Simulation summary

Within HSE06, an interstitial Pt atom (Pt$_\text{i}$) in diamond cubic elemental silicon (Fd-3m, #227) (charge +1, spin 1/2, about C2h symmetry, nucleus: Si with 4 Si at 2.36 to 2.37 Å, 5.96 Å from the atom with the most spin, mean of 4 alike) (remark: probably depends on the cell's size; the isotropic part lacks core polarization) is found to have a ²⁹Si A-tensor principal component of least magnitude of -0.27 MHz, a ²⁹Si principal hyperfine coupling constant (intermediate in magnitude) of -0.47 MHz and a ²⁹Si principal hyperfine coupling constant of largest magnitude of -6.70 MHz.
Within r²SCAN, W substituting for Ga near the a-Al$_{2}$O$_{3}$/a-InGaZnO$_{4}$ interface (depth in a-InGaZnO$_{4}$ = 6.7 Å, relative to interface 1) (remark: one site in one model; shallow levels aren't counted; includes a wider rearrangement of the stack) is found to have a stable charge state across the a-InGaZnO$_{4}$ band gap of 3 e.
A Ge-on-Mo substitution (Ge$_\text{Mo}$) in trimolybdenum silicide (Mo$_{3}$Si) (Pm-3n, #223) was studied in RPBE + defect scattering theory (remark: not checked against measurements), where its dilute-limit defect resistivity per at.% equals 16.9 μΩ cm per at.%.
Within RPBE//r²SCAN+rVV10, the etch step ClF3(g) → Cl (on 3 Ti) + 3 F (each on 3 Ti) (ClF3 breaking its Cl-F bond) on clean (0001) surface of titanium (1.19 nm² supercell) (remark: not checked against measurements; its electronic state is in doubt; r2SCAN+rVV10's magnetism here may be an artefact) is found to have an energy of the product relative to the separated reactants of -16.04 eV.
the TaSi$_{2}$(10-12) slab with one Mg atom substituted at the Ta site 3.3 Å below its Si-terminated surface was studied in BEEF-vdW on rescaled rev-vdW-DF2 geometries (remark: the same calculation in rev-vdW-DF2 missed its lab check on pure metals), where its substitutional energy of Mg at the Ta site (μ_Mg and μ_Ta from the pure solids) equals 2.54 eV and its E$_{segr}$ from a like site at 4.2 Å depth to this site (negative if exothermic) equals -0.38 eV.
The etch step (*CH2)SiF2(CH3) + HCl(g) → *CH3 + SiClF2(CH3)(g) (HCl breaking the last Si-C back bond) on low-cristobalite SiO$_{2}$(101) carrying 4.9 single silanol (≡Si–OH) sites per nm² (cell area 1.63 nm²) was studied in transition-state theory on HSE06-D3(BJ)//r²SCAN+rVV10 with a CCSD(T) cluster correction (remark: r2SCAN+rVV10 missed its lab check on barriers), where its base-10 logarithm of the reaction rate in s⁻¹ per unoccupied site, starting from the gaseous reactant at 1 Torr and 25 °C equals -25.9, its base-10 logarithm of the reaction rate in s⁻¹ per unoccupied site, starting from the gaseous reactant at 1 Torr and 250 °C equals -13.7, its base-10 logarithm of the reaction rate in s⁻¹ per unoccupied site, starting from the gaseous reactant at 1 Torr and 600 °C equals -7.2, its log10(k/s⁻¹) for barrier crossing from the adsorbed state at 25 °C equals -23.1, its log10(k/s⁻¹) for barrier crossing from the adsorbed state at 250 °C equals -7.9 and its log10(k/s⁻¹) for barrier crossing from the adsorbed state at 600 °C equals 0.1.
Within LAK on r²SCAN geometries, an O atom (bonded to 2 Ga and 2 Zn; 3.17 Å from the defect) at interstitial H (charge -1; as a hydroxyl; nearest metals Ga at 2.4 Å, Ga at 2.5 Å, Zn at 2.5 Å, Ga at 2.7 Å and Ga at 2.9 Å) in Ga-Zn-O in the amorphous phase (Ga:Zn at. ratio 1:1) (remark: such values missed their lab check; a learned potential made the glass; metals trap two of the electrons, and in HSE06 such forms are almost never as stable as charge +1; includes a lasting rearrangement of the glass) is found to have a nuclear quadrupole coupling constant C_Q of ¹⁷O of -3.10 MHz.
Within r²SCAN, Al at the Ru/TiN coincidence phase boundary, (0001) plane of Ru against the Ti-terminated (111) plane of TiN (A = 1.01 nm² per solute, coincidence lattice of 16:13 surface meshes, azimuthal rotation 13.9°, TiN strained by 0.3% and 0.3%) (remark: this method missed its lab check; an idealized interface, with no sites tried inside the TiN; the conductor would break within itself first) is found to have a change in ideal work of separation per segregant atom, Rice-Wang thermodynamic model, segregant on the Ru fracture surface (negative if embrittling) of -0.75 eV and a change in ideal work of separation per area, solute remaining on the Ru surface of -0.12 J m-2.
gaseous InF3(NCMe) (NCMe: acetonitrile) was studied in PBE0-D3(BJ), where its In-F internuclear separation (center-ligand) equals 1.942 Å, its In-N internuclear separation (center-ligand) equals 2.263 Å, its q(In) of the central atom, IAO equals 1.62 e and its Q$_{Bader}$ of the central In equals 2.08 e.
Within r²SCAN, an interstitial C atom (C$_\text{i}$) in beta-trisilicon tetranitride (P6$_{3}$/m, #176) (total magnetic moment 1 μB for q = -1 and 0 μB for q = -2, metastable configuration at q = -2) is found to have a mass-weighted lattice relaxation ΔQ between the -1 and -2 charge states of 4.25 amu^½ Å and a maximum atomic displacement between charge states -1 and -2 of 0.65 Å.
substitutional Ir on the Zr site in amorphous ZrB$_{2}$ (site average) was studied in PBEsol on r²SCAN geometries (remark: not checked against measurements; a learned potential made the glass; some hops don't start from their lowest state; some hops differ from the host atom's; sites were chosen for an easy hop of the host's atom), where its defect-pair binding energy with a neighbouring V_Zr (positive: attractive, negative: repulsive) equals 0.20 eV and its relative activation energy for vacancy hopping vs Zr (barrier difference less binding) equals -0.07 eV.
Tetrakis(dimethylamido)hafnium adsorbed on a full inhibitor layer of benzenethiol (bound by PhSH + OH* → C6H5S* + H2O; 4.2 per nm²), less one molecule per cell, on amorphous HfO2 with 6.7 OH per nm² (1.19 nm² cell) was studied in transition-state theory on optB88-vdW//r²SCAN+rVV10 (remark: not checked against measurements; one patch of a glass that a learned potential made; with estimated vibrations), where its Arrhenius activation energy for molecular desorption (250 °C) equals 1.04 eV, its base-10 logarithm of the rate constant for desorption of the intact molecule in s⁻¹ at 150 °C equals 6.7, its base-10 logarithm of the rate constant for desorption of the intact molecule in s⁻¹ at 250 °C equals 9.1 and its base-10 logarithm of the rate constant for desorption of the intact molecule in s⁻¹ at 350 °C equals 10.6.
dissociative electron attachment to gas-phase Ta(OH)$_{3}$ forming OH⁻ and Ta(OH)$_{2}$ was studied in PBE0-D3(BJ)//ωB97X-D3(BJ) (remark: not checked against measurements; a ground state's spin is unsure), where its E$_{th}$ (thermochemical, 0 K) equals 3.59 eV.
Tricarbonyl(trimethylenemethane)ruthenium adsorbed on a full inhibitor layer of 3-hexyne (bound by hexyne → C6H9* + ½ H2; 3.2 per nm²), less one molecule per cell, on clean ruthenium (0001) surface (surface cell area 1.57 nm²) was studied in transition-state theory on optB88-vdW//r²SCAN+rVV10 (remark: not checked against measurements; with estimated vibrations), where its base-10 logarithm of the rate constant for desorption of the intact molecule in s⁻¹ at 150 °C equals 11.6 and its base-10 logarithm of the rate constant for desorption of the intact molecule in s⁻¹ at 250 °C equals 12.8.
B-O bond cleavage in [BF$_{3}$-OH]⁻ by HF in aqueous solution (3 additional explicit water molecules, 1 M etchant, direct pathway without adduct formation) was studied in ωB97M-V/C-PCM//B3LYP-D4 (remark: this method missed its lab check), where its ΔG‡(25 °C, largest rise from reactants or any earlier minimum) equals 113.8 kJ mol⁻¹ and its log10 of the reaction rate per bond in 1/s from the Eyring equation at 25 °C with 1 M etchant equals -7.1.
A Ga atom (bonded to 4 O; 3.93 Å from the defect) at interstitial H (charge +1; as a hydroxyl; nearest metals Zn at 2.3 Å, Zn at 2.4 Å, Ga at 2.5 Å, Ga at 2.8 Å and In at 3.2 Å) in non-crystalline InGaZnO$_{4}$ formed by cooling at 270 kelvin per picosecond was studied in r²SCAN (remark: not checked against measurements; a learned potential made the glass; without the cell's charged background, about 0.2 eV higher per unit of positive charge; with the core hole its sign may differ), where its initial-state Ga 1s core-level binding energy shift relative to the Ga average in the defect-free film equals 0.66 eV and its initial-state Ga 1s core-level shift (CLS) from the same atom's binding energy in the pristine structure equals 0.11 eV.
Within rev-vdW-DF2, the reaction CCC* → C2* + C* on Al/Ni-terminated NiAl(110) is found to have a d$_{TS}$(C–C) of the breaking bond of 1.97 Å, a magnitude of the imaginary frequency at the transition state in the rigid-slab approximation of 358 1/cm, a Bader charge on the adsorbate in the transition state (net) of -2.98 e and a ZPE difference between transition state and initial state of -0.05 eV.
Within transition-state theory on optB88-vdW//r²SCAN+rVV10 (no better than guessing on published processes), the initial uptake of HfCl4 after the inhibitor ethanol (100 Pa; a layer with a one-molecule gap in each cell wherever it stays) on bare C54-TiSi$_{2}$(001) surface relative to amorphous SiO$_{2}$ (OH density 4.1 nm⁻²) (P$_{prec}$ = 10 Pa) (remark: r2SCAN+rVV10 missed its lab check on sticking probabilities; first steps on ideal surfaces, not a film's selectivity; one patch of a glass that a learned potential made; the limits are for a further step that takes 1 s or no time; the slab has a lower form; this approach missed its lab check on selectivity; uptake on TiSi2(001) is rough) is found to have a lower limit of log10 of the uptake rate on TiSi$_{2}$(001) over that on SiO$_{2}$ at 150 °C of -6.1, a lower limit of log10 of the uptake rate on TiSi$_{2}$(001) over that on SiO$_{2}$ at 250 °C of -8.3, a lower limit of log10 of the uptake rate on TiSi$_{2}$(001) over that on SiO$_{2}$ at 350 °C of -9.7, an upper estimate of the log10 relative uptake rate, TiSi$_{2}$ (001) versus SiO$_{2}$, at 150 °C of 0.0, an upper estimate of the log10 relative uptake rate, TiSi$_{2}$ (001) versus SiO$_{2}$, at 250 °C of 0.0 and an upper estimate of the log10 relative uptake rate, TiSi$_{2}$ (001) versus SiO$_{2}$, at 350 °C of 0.1.
An O atom (bonded to 1 Al at 1.87 Å, 2 Hf at 2.06 to 2.15 Å and 1 W at 2.59 Å; bonded to the added Al; 1.7 Å into the monoclinic HfO2(010) from the electrode's outer plane) at Al on W's site (in the electrode's outer plane) in a stack of monoclinic HfO2(010) between W(110) electrodes with 5.6 more O per nm² was studied in r²SCAN ΔSCF (remark: atoms' shifts narrowly missed their lab check; one small model of the interface), where its ΔBE (O 1s, same atom, with defect minus without) equals 0.00 eV.
Within r²SCAN+rVV10, polar orthorhombic (Pca21) ZrO2 with Sc on 6.25% of the cation sites and compensating vacancies on 1.56% of the O sites (clamped to the polar phase's (001) plane at -2% biaxial strain, in its own lowest orientation, one quasi-random Zr30Sc2O63 cell) is found to have an average volume per cation of 33.77 Å3 and a (σ$_{xx}$ + σ$_{yy}$)/2 with z along the plane normal, tensile positive of -1.3 GPa.
Within r²SCAN-D4/SMD//B3LYP-D4, the aqueous cleavage of the Si-Si bond of SiH2(OH)-SiH3 (a cluster model of silicon) by HF2⁻ (3 further explicit waters, etchant at 1 mol/L, associative path) (remark: this method missed its lab check) is found to have a free energy of the product complex with respect to the isolated reactants at 25 °C of -100.3 kJ mol⁻¹.
the gas-phase reaction e + SiF$_{2}$BrI → SiFBrI + F⁺ + 2e was studied in CCSD(T)//ωB97X-D3(BJ) (remark: not checked against measurements), where its E$_{th}$ (thermochemical, 0 K) equals 23.91 eV.
the gas-phase dissociation TiCl(NMe2) → Ti(NMe2) + Cl was studied in ωB97M-V//ωB97X-D3(BJ) (remark: not checked against measurements; a ground state's spin is unsure), where its D_0 equals 5.14 eV.
Within DD-RSH-CAM, Sb on Al's site in zinc-blende AlP (F-43m) is found to have a Sb–P nearest-neighbour bond length for charge +2 of 2.48 Å, a displacement of Sb from the lattice site in charge state +2 of 0.04 Å, a Sb–P nearest-neighbour bond length for charge +1 of 2.54 Å, a displacement of Sb from the lattice site in charge state +1 of 0.09 Å, a Sb–P nearest-neighbour bond length for charge 0 of 2.56 Å and a displacement of Sb from the lattice site in charge state 0 of 0.50 Å.
Al$_{2}$NNb$_{3}$ (P4$_{1}$32, #213) (cell and coordinates from the r²SCAN meta-GGA) was studied in PBEsol + Boltzmann transport with a constant mean free path (remark: the same calculation in r2SCAN missed its lab check), where its ordinary R$_{H}$ at 295 K (low-field limit, negative if electron-like) equals 8.73 ×10⁻¹⁰ m³/C.
B on Sb's site in zinc-blende InSb (F-43m) was studied in HSE06 (remark: a further charge may be stable; this method missed its lab check), where its q$_{max}$ (stable charge states) equals 0.00 e and its lowest charge state that is stable equals -2 e.
Within r²SCAN (VASP), Sb on Ga's site at the antiphase boundary on (110) in GaAs (F-43m) (after sliding sideways from the ideal structure, charge 0) (remark: not checked against measurements; the reference site may not be converged) is found to have a ΔE$_{seg}$ (site adjacent to the fault plane, nearest position, negative = segregation favored) of -0.495 eV.
Cu (fcc) sigma-7 (321)[-111] symmetric tilt grain boundary with S solute (0.96 nm² per solute atom) was studied in RPBE (remark: the same calculation in r2SCAN missed its lab check), where its segregation energy at the preferred site with respect to the substitutional position in bulk Cu (negative = exothermic) equals -0.91 eV.
Within HSE06, a vacant oxygen site near the boundary between (11-20)-oriented ZnO and its amorphous Al$_{2}$O$_{3}$ overlayer (1.7 Å into the amorphous Al2O3 from interface 1, total charge +1, reaction: H in the O vacancy → the vacancy + H on a nearby anion) (remark: one path at one site in one model; not checked against measurements) is found to have an energy barrier from the initial state to the transition state of 2.15 eV, a reverse energy barrier of 0.32 eV and a reaction energy ΔE$_{r}$ (E$_{FS}$ − E$_{IS}$) of 1.83 eV.
An I atom (in I3Ti; bonded to Ti, and to Al of the surface; one of 3 alike) of reacted TiI4 (split into I3Ti (on Al and O) and I (on Al)) on bare α-Al$_{2}$O$_{3}$ (0001) substrate (surface concentration Γ = 0.73 nm⁻²) was studied in r²SCAN ΔSCF on r²SCAN+rVV10 geometries (remark: not checked against measurements; other products may be lower; less sure, as electrons probably drifted into a level that the hole pulls down), where its core-level I 3d5/2 binding-energy shift (relative to I bonded to Ti in gaseous titanium tetraiodide) equals -0.81 eV and its final-state (screening) part of the I 3d5/2 shift (relative to I bonded to Ti in gaseous titanium tetraiodide) equals -0.65 eV.
Within B2GP-PLYP-D3(BJ)//ωB97X-D3(BJ), the gas-phase dissociative ionization e⁻ + HfCp2H → HfCp2⁺ + H + 2 e⁻ (remark: not checked against measurements) is found to have an E$_{th}$ (thermochemical, 0 K) of 8.62 eV.
The reaction [C4H9S]* + Mo(PhEt)2 → [C4H9S]Mo(PhEt)* + PhEt (Mo(PhEt)2 = bis(ethylbenzene)molybdenum) at a full inhibitor layer of butanethiol (bound by BuSH → C4H9S* + ½ H2; 5.6 per nm²) on bare TiN(100) surface (surface cell area 1.78 nm²) was studied in rev-vdW-DF2//r²SCAN+rVV10 (remark: not checked against measurements; a structure isn't fully relaxed; from a constrained structure, not a true saddle; its electronic state is in doubt; the reference layer relaxed to a lower form), where its transition-state energy referenced to the reactants at infinite separation equals 5.97 eV.